Calculated properties

PBE0-D3(BJ)//ωB97X-D3(BJ) gives the gas-phase dissociative electron attachment e⁻ + CoMe(CO)3 → Co(CO)3⁻ + CH3 (remark: not checked against measurements; the double hybrid and the other functionals disagree; a ground state's spin is unsure) a reaction threshold energy from thermochemistry at 0 K of 0.03 eV.

ωB97M-V//ωB97X-D3(BJ) gives H-atom loss on electron ionization of gaseous BHBr<sub>2</sub> (products: BBr<sub>2</sub>⁺ + H + 2 e⁻) (remark: not checked against measurements) a reaction threshold energy from thermochemistry at 0 K of 11.47 eV.

r²SCAN-D4//ωB97X-D3(BJ) predicts that the gas-phase dissociative ionization e⁻ + CuCp(OH) → Cu(OH)⁺ + Cp + 2 e⁻ (remark: not checked against measurements) has a reaction threshold energy from thermochemistry at 0 K of 11.61 eV.

CCSD(T)//ωB97X-D3(BJ) gives Cl-atom loss on electron ionization of gaseous GeOCl (products: GeO⁺ + Cl + 2 e⁻) (remark: not checked against measurements) a reaction threshold energy from thermochemistry at 0 K of 12.31 eV.

CCSD(T)//ωB97X-D3(BJ) gives the gas-phase dissociative ionization e⁻ + GaCp → Ga⁺ + Cp + 2 e⁻ (remark: not checked against measurements) a reaction threshold energy from thermochemistry at 0 K of 9.64 eV.

CCSD(T)//ωB97X-D3(BJ) gives the gas-phase dissociative electron attachment e⁻ + NH3 → NH2 + H⁻ (remark: not checked against measurements) a reaction threshold energy from thermochemistry at 0 K of 3.81 eV.

ωB97M-V//ωB97X-D3(BJ) predicts that the gas-phase dissociative electron attachment e⁻ + InMePh → InMe⁻ + Ph (remark: not checked against measurements) has a reaction threshold energy from thermochemistry at 0 K of 1.45 eV.

CCSD(T)//ωB97X-D3(BJ) gives the reaction AgCl(g) + e⁻ → Ag⁺(g) + Cl⁻(g) + e⁻ (remark: not checked against measurements) a reaction threshold energy from thermochemistry at 0 K of 7.16 eV.

B2GP-PLYP-D3(BJ)//ωB97X-D3(BJ) predicts that I-atom loss on electron ionization of gaseous AlBrI (products: AlBr⁺ + I + 2 e⁻) (remark: not checked against measurements) has a reaction threshold energy from thermochemistry at 0 K of 10.59 eV.

CCSD(T)//ωB97X-D3(BJ) gives the formation of the IrCl3⁺/OH⁻ ion pair in electron collisions with free IrCl3(OH) molecules (remark: not checked against measurements; a ground state's spin is unsure) a reaction threshold energy from thermochemistry at 0 K of 10.14 eV.

PBE0-D3(BJ)//ωB97X-D3(BJ) predicts that the gas-phase ion-pair formation e⁻ + PPhCl2 → PCl2⁻ + Ph⁺ + e⁻ (remark: not checked against measurements) has a reaction threshold energy from thermochemistry at 0 K of 10.07 eV.

PBE0-D3(BJ)//ωB97X-D3(BJ) predicts that the gas-phase dissociative ionization e⁻ + InCl2(OEt) → InCl(OEt)⁺ + Cl + 2 e⁻ (remark: not checked against measurements) has a reaction threshold energy from thermochemistry at 0 K of 11.19 eV.

ωB97M-V//ωB97X-D3(BJ) predicts that the gas-phase dissociative electron attachment e⁻ + SiPhF3 → SiPhF2 + F⁻ (remark: not checked against measurements) has a reaction threshold energy from thermochemistry at 0 K of 3.69 eV.

ωB97M-V//ωB97X-D3(BJ) predicts that the gas-phase electron-impact dissociative ionization FeF(CO)<sub>2</sub> + e⁻ → CO⁺ + FeF(CO) + 2e⁻ (remark: not checked against measurements; a ground state's spin is unsure) has a reaction threshold energy from thermochemistry at 0 K of 14.95 eV.

r²SCAN-D4//ωB97X-D3(BJ) gives the gas-phase dissociative electron attachment e⁻ + WCp(CO) → WCp⁻ + CO (remark: not checked against measurements; a ground state's spin is unsure) a reaction threshold energy from thermochemistry at 0 K of 1.91 eV.

PBE0-D3(BJ)//ωB97X-D3(BJ) gives the reaction ReO(g) + e⁻ → Re⁺(g) + O⁻(g) + e⁻ (remark: not checked against measurements; a ground state's spin is unsure; lacks the spin-orbit correction) a reaction threshold energy from thermochemistry at 0 K of 11.07 eV.

ωB97M-V//ωB97X-D3(BJ) gives Br⁻ formation by electron impact on gas-phase InOBr (ion-pair channel, with InO⁺ left as a weakly bound complex) (remark: not checked against measurements) a reaction threshold energy from thermochemistry at 0 K of 8.22 eV.

r²SCAN-D4//ωB97X-D3(BJ) predicts that the gas-phase ion-pair formation e⁻ + AsH2(vinyl) → AsH2⁻ + C2H3⁺ + e⁻ (remark: not checked against measurements) has a reaction threshold energy from thermochemistry at 0 K of 10.41 eV.

PBE0-D3(BJ)//ωB97X-D3(BJ) predicts that the gas-phase dissociative ionization e⁻ + AlH(NMe2) → AlH⁺ + NMe2 + 2 e⁻ (remark: not checked against measurements) has a reaction threshold energy from thermochemistry at 0 K of 10.64 eV.

B2GP-PLYP-D3(BJ)//ωB97X-D3(BJ) gives the gas-phase dissociative ionization e⁻ + GeH3Me → GeH2Me⁺ + H + 2 e⁻ (remark: not checked against measurements) a reaction threshold energy from thermochemistry at 0 K of 10.78 eV.

PBE0-D3(BJ)//ωB97X-D3(BJ) gives the gas-phase ion-pair formation e⁻ + GaH(OEt) → GaH⁻ + OEt⁺ (rearranged) + e⁻ (remark: not checked against measurements) a reaction threshold energy from thermochemistry at 0 K of 8.44 eV.

PBE0-D3(BJ)//ωB97X-D3(BJ) gives the dissociative ionization channel Ga(allyl)(g) + e⁻ → Ga⁺(g) + allyl(g) + 2 e⁻ (remark: not checked against measurements) a reaction threshold energy from thermochemistry at 0 K of 8.27 eV.

ωB97M-V//ωB97X-D3(BJ) gives the gas-phase dissociative ionization e⁻ + Mo(NMe2)3 → Mo(NMe2)2 + NMe2⁺ + 2 e⁻ (remark: not checked against measurements; a ground state's spin is unsure; the ion is taken intact, though it has a lower isomer) a reaction threshold energy from thermochemistry at 0 K of 11.96 eV.

ωB97M-V//ωB97X-D3(BJ) gives the gas-phase ion-pair formation e⁻ + TiMeF → TiF⁺ + CH3⁻ + e⁻ (remark: not checked against measurements) a reaction threshold energy from thermochemistry at 0 K of 9.53 eV.